Simulation summary

* LiAgPtCl6 in P-31c: HSE06 calculated least direct gap 2.58 eV, calculated band gap with spin-orbit coupling 2.53 eV, calculated least direct gap with spin-orbit coupling 2.59 eV
* Na3H2F in P-3m1: HSE06 calculated least direct gap 5.93 eV, calculated band gap with spin-orbit coupling 4.79 eV
* Rb$_2$Fe$_2$O(AsO$_4$)$_2$ in Pnma: r2SCAN+U calculated least direct gap 1.98 eV
* C$_2$H$_6$Cl$_3$O$_2$Ta in P$\bar{1}$: r2SCAN+rVV10 calculated least direct gap 3.58 eV, calculated band gap with spin-orbit coupling 3.50 eV